First-principles data

We ran r2SCAN+rVV10 on La2Lu2SiGeO in I4mm and found that its mean density of states in a window of roughly ±0.4 eV centred on EF is 0.679 states/eV per atom.

When orthorhombic Bi5Sb3Sc10Te2 in Amm2, #38 is calculated with r2SCAN meta-GGA, the mean density of states in a window of roughly ±0.4 eV centred on EF is 0.323 states/eV per atom.

We ran HISS on orthorhombic AsLa2Se in Pmmn, #59 and found that its mean density of states in a window of roughly ±0.4 eV centred on EF is 0.325 states/eV per atom.

When trigonal AuInNi8Sn2 in P3m1, #156 (at a pressure of 8 GPa) is calculated with vdW-DF2, the mean density of states in a window of roughly ±0.4 eV centred on EF is 0.955 states/eV per atom.